{"formula": "fluorinated bixbyite Y₂O₃(111) slab with 3.1 bridge-site F atoms per nm² of surface", "case": "surface Y atom (bonded to 4 O and 2 F; 1.0 Å below the surface's top heavy atom; one of 3 alike)", "xc": "PBEsol ΔSCF on r²SCAN+rVV10 geometries", "remark": "its lab check passed, but had no case like this; less sure for a transition metal in a compound", "Y 3d5/2 core-level shift with respect to the substrate line [eV]": 0.72}